First-principles data

We ran DFT-r2SCAN on a neutral Cu vacancy in BaCu2S2 in I4/mmm (Cu-rich) and found that its formation energy is 0.2 eV.

We ran DFT-r2SCAN on H as a dilute alloying solute in ordered Hf<sub>0.5</sub>Ti<sub>0.5</sub>N in P4/mmm, #123 and found that its heat of solution of H on N's site is -0.15 eV, its heat of solution of H on N's site at saturation is 0.27 eV and its change of volume by one atom of H on N's site is -0.5 Å³.

We ran r2SCAN+rVV10 on pyrite-type RhTe<sub>2</sub> and found that its formation energy is -0.5 eV per atom.

When half-Heusler LiZnN is calculated with r2SCAN+rVV10, the density is 5.03 g/cm³, the energy above competing phases is -100 meV/atom and the cohesive energy is 3.12 eV/atom. In the lab, it shows a density of 4.61 g/cm³ (antifluorite type).

When ThNI (001) in P4/nmm, #129 is calculated with the study of adsorption in HSE06 (starting from r2SCAN+rVV10's structures), the adsorption energy of H by HSE06 is 2.16 eV.

We ran DFT-HSE06 on Ba<sub>2</sub>YCoO<sub>5</sub> in P2<sub>1</sub>/c, #14 and found that its computed least direct gap is 3.35 eV, its density is 5.59 g/cm³ and its energy above competing phases is 0 meV/atom.

We ran DFT-r2SCAN on Mg<sub>8</sub>FeIn<sub>7</sub>F<sub>40</sub> in C2, #5 and found that its formation energy is -3.2 eV per atom.

When Rb4BeP2 in R-3m is calculated with r2SCAN+rVV10, the density is 2.77 g/cm³, the energy above competing phases is -62 meV/atom and the cohesive energy is 2.53 eV/atom.

When Tl2Cu2SnS4 in Ibam is calculated with DFT-r2SCAN, the formation energy is -0.4 eV per atom.

We ran DFT-r2SCAN on SrCa<sub>3</sub>Pt (104) in Pbcm, #57 and found that its work function is 2.8 eV.

When Gd<sub>2</sub>ZrO<sub>5</sub> in Pnma, #62 is calculated with DFT-HSE06, the computed band gap is 5.4 eV.

When AlRu<sub>2</sub>O<sub>6</sub> in P4<sub>2</sub>/mnm, #136 is calculated with DFT-r2SCAN, the density is 6.02 g/cm³, the energy above competing phases is -7 meV/atom, the cohesive energy is 5.42 eV/atom and the states at Fermi level is 0.08 per eV per atom.